Calculated properties

With MACE-MPA-0 (machine-learned potential), we obtain for Ag5Ge (R32, #155) a bulk modulus of 73 GPa. With PBEsol, we obtain for Sn2GaIn2Mg (Ibam, #72) a bulk modulus of 44 GPa. Calculations on RhSrAs (P2_13, #198) with SevenNet-0 (machine-learned potential) yield a bulk modulus of 70 GPa. Calculations on Ir3LaB (Pm-3m, #221) with PET-OMat-S (machine-learned potential) yield a bulk modulus of 201 GPa. Calculations on GaNiIrLi (F-43m, #216) (at the lattice parameters of MgIrNiGa) with PBEsol yield a bulk modulus of 104 GPa. With LDA, we obtain for Mn2IrNi3Ga2 (P-4m2) a bulk modulus of 215 GPa. With PET-OMat-S (machine-learned potential), we obtain for CoAgK2Cl6 (P-3m1, #164) a bulk modulus of 12 GPa. Calculations on AlGa5Sb3As3 (P3m1, #156) with PET-OMAD-S (machine-learned potential) yield a bulk modulus of 54 GPa. With LC-ωPBE, we obtain for Ga2CdS2Se2 (P1, #1) (at the lattice parameters of MnGa2S2Se2) a bulk modulus of 51 GPa. With r2SCAN+D3(BJ), we obtain for As2Se3 (P-3m1, #164) a bulk modulus of 40 GPa. Experimentally, As2Se3 (amorphous) has a bulk modulus of 14.37 GPa (298 K, adiabatic). Calculations on LiRbGeF6 (P312, #149) with PET-MAD-S 1.6 (machine-learned potential) yield a bulk modulus of 31 GPa. With HSE06, we obtain for Au2YMg (Amm2, #38) a bulk modulus of 76 GPa.